{"formula": "RuIn3", "sg": "P42/mnm", "xc": "r2SCAN", "max. principal κL (300 K, BTE, r2SCAN) [W/mK]": 3.99}